| Formula | System | Functional | Defect bond length d_B-N (shortest) [angstrom] |
|---|---|---|---|
| wurtzite aluminum nitride | B<sub>Al</sub>-Mg<sub>Al</sub> pair, charge state 0, Cs symmetry | HSE06 at r2SCAN's lattice | 1.468 |